Calculated properties

Task: estimate the transition-state theory on rev-vdW-DF2//r2SCAN+rVV10 result for the reaction O-H* + Ru(EtCp)2 → O-Ru(EtCp)* + EtCpH (Ru(EtCp)2 = bis(ethylcyclopentadienyl)ruthenium) at a full inhibitor layer of 1,3-dimethylimidazol-2-ylidene (bound by IMe + H* → C5H9N2*; 0.7 per nm²) on OH-terminated amorphous SiO2 (4.1 OH nm⁻²) (1.45 nm² surface unit cell, gas-phase pressure of 10 Pa) (remark: not checked against measurements; one patch of a glass that a learned potential made; the slab has a lower form; with estimated vibrations).
Answer: Arrhenius activation energy referenced to the adsorbed state at 250 °C 2.01 eV, log10(k/s⁻¹) from the adsorbed state at 250 °C -8.3, log10 of the reverse rate constant in s⁻¹ at 250 °C 4.4, Arrhenius-form activation energy for release of the gaseous product from the surface at 250 °C 1.65 eV, log10 k in s⁻¹ for the product desorption step at 250 °C 1.8 and log10 of the forward turnover frequency in s⁻¹ at 250 °C, neglecting the reverse reaction -13.9